DFT results

Formula	Space group	Case	Theory	Remark	E<sub>vac</sub> − E<sub>F</sub> [eV]
Co<sub>2</sub>Ge<sub>3</sub>	-	(010) surface slab, around 10 angstroms thick, outermost germanium swapped out for silicon	HSE06	-	4.71
inverse Heusler Mn2FeAl	F-43m	(110) surface, 4.0 Å film	PBEsol	doubtful	4.68
Zr<sub>4</sub>CoPt	I422	(100) slab, thickness t = 6.5 Å	SOGGA	-	3.02
La<sub>2</sub>Sc<sub>2</sub>Sb<sub>2</sub>P	I4/mmm	(100) slab, thickness t = 4.8 Å	r²SCAN	-	2.91
Ti<sub>2</sub>TaNi<sub>2</sub>Al<sub>5</sub>	P4/mbm	(100) slab, thickness t = 12.9 Å	HSE12s	-	4.04
LaZr<sub>2</sub>Ir<sub>2</sub>	I4/mmm	(100) slab, thickness t = 4.5 Å	r²SCAN+SOC	-	3.28
La<sub>8</sub>PtAu<sub>2</sub>	-	(110) surface slab, thickness ≈ 10 Å, indices referred to the ordered cell, Y substituted for the outermost La	HSE06	-	2.93
SrAgCrTe<sub>3</sub>	P2<sub>1</sub>/m	(010) slab, thickness t = 8.4 Å	LDA	-	4.51
Zr<sub>4</sub>PtAg	P4/mmm	(101) slab, thickness t = 9.5 Å	r²SCAN+SOC	-	3.16
VCr<sub>2</sub>Mn	I4/mmm	(100) slab, thickness t = 10.0 Å	optB86b-vdW	-	4.94
Sr<sub>2</sub>Ag<sub>2</sub>In	C2/c	(100) slab, thickness t = 10.2 Å	HSE06	-	2.50
Nb6WMo5	Immm	(001) surface, 20.3 Å film	LDA	-	4.34
Fe<sub>3</sub>Ga<sub>2</sub>	R-3m	(11-20) slab, thickness t = 4.0 Å	HSE06	doubtful: the cells may be in different spin or electronic states, so their differences needn't come from the stated change	4.41
SrLa<sub>4</sub>Pt<sub>4</sub>	I4/m	(100) slab, thickness t = 9.5 Å	r²SCAN	-	2.92
MoIr<sub>8</sub>	-	(100) surface slab, t<sub>film</sub> ≈ 8 Å, surface ∥ parent {110}_cubic, outermost Ir → Co	PBEsol	-	4.67
MgYAu<sub>2</sub>	P6<sub>3</sub>/mmc	(10-10) slab, thickness t = 12.0 Å	r²SCAN+SOC	-	3.68
Pd<sub>2</sub>AuSn<sub>4</sub>	C2/m	(110) slab, thickness t = 7.5 Å	r²SCAN	-	4.36
Ti<sub>3</sub>Ru<sub>2</sub>Pt	P4/mmm	(110) slab, thickness t = 6.6 Å	r²SCAN+SOC	-	4.46
La<sub>4</sub>CoTe<sub>2</sub>	I4/mmm	(100) slab, thickness t = 12.1 Å	PBEsol	-	2.62
WOF3	-	V substituting for W in a sheet, 1 in 4	r²SCAN	-	6.35
Ti<sub>8</sub>C<sub>3</sub>N<sub>2</sub>	C2/m	(110) slab, thickness t = 5.1 Å	LDA	-	3.44
Cs<sub>2</sub>OsCl<sub>6</sub>	Fm-3m	(111) slab, thickness t = 11.7 Å	r²SCAN	-	4.90
Y<sub>2</sub>Mo<sub>2</sub>Ge<sub>2</sub>C	-	(100) surface slab, thickness ≈ 9 Å, indices referred to the ordered cell, Nb substituted for the outermost Mo	r²SCAN	-	3.38
Au<sub>6</sub>AgIn<sub>3</sub>	P2<sub>1</sub>/m	(001) slab, thickness t = 10.1 Å	HSE06	-	4.23
Ba<sub>2</sub>SnBi<sub>2</sub>	Immm	(001) slab, thickness t = 10.2 Å	HSE06	-	1.44
BaSr<sub>2</sub>Ga<sub>2</sub>Si<sub>2</sub>	Immm	(010) slab, thickness t = 12.1 Å	HSE12s	-	3.36
In2AlN3	P-3m1	(11-20) surface, 9.4 Å film	PBEsol	-	4.55
Co2Te2ClBr	Pmm2	sheet, 2 layers	HISS	doubtful: this k-mesh is coarse for a metal	7.15
Pd<sub>2</sub>Cu<sub>7</sub>	P-31m	(11-20) slab, thickness t = 9.0 Å	r²SCAN	-	4.66
PtNi<sub>2</sub>Cu<sub>5</sub>	I4/mmm	(100) slab, thickness t = 7.2 Å	HSE06	-	4.72
RuNi2Cu	R3m	(11-20) surface, 6.4 Å film	GAM	-	4.25
In<sub>4</sub>HgTe<sub>3</sub>	P2/c	(010) slab, thickness t = 8.7 Å	HISS	-	4.87